Computed values

Calculations on BaSrCa2As2O in I4mm (on the lattice of BaSrCa2Sb2O) with RS-DDH yield a theoretical E_g (direct) of 1.801 eV. Calculations on Cd₃Pt₆CoNi₂ in C2/m with PBEsol yield a bulk modulus B_0 of 203 GPa.